DFT results

CdHgS2 (space group P3m1), 2 + 2 superlattice by r2SCAN → calculated energy gap 0.52 eV
KLi2PS4 (space group #121) by r2SCAN+D4 (remark: doubtful: it includes the strain energy of another functional's geometry) → enthalpy of formation -1.19 eV per atom
ordered In0.625Al0.375As0.5Sb0.5 (space group #160) by HISS+SOC → calculated energy gap 0.15 eV
In3P2As (space group #44) by GFN1-xTB (tight binding) (remark: without LO-TO splitting) → highest optical phonon frequency at Γ 340 cm-1